| compound | system | functional | remark | E_ads = E(surface + reactant) − E(surface) − E(reactant) [eV] | energy of the product state with respect to the non-interacting reactants [eV] |
|---|---|---|---|---|---|
| α-cristobalite SiO2(101) slab terminated by 4.9 single Si–OH groups per nm² of surface | etch step (*CH2)2(*O)SiF + HCl(g) → (*CH2)2SiClF + *OH (HCl breaking the Si-O back bond; CH2 in place of two of the site's O neighbours), 1.63 nm² surface cell | RPBE//r2SCAN+rVV10 | not checked against measurements | -0.16 | 0.86 |
| Si(100)(2×1) with two H atoms per dimer (one on each Si) | etch step (*Si)2(*SiH)Si(CH3) + HF(g) → (*Si)2SiF(CH3) + *SiH2 (HF breaking the Si-Si dimer bond), 1.18 nm² surface cell | HSE06-D3(BJ)//r2SCAN+rVV10 with a ωB97M-V cluster correction | not checked against measurements | -0.15 | -1.27 |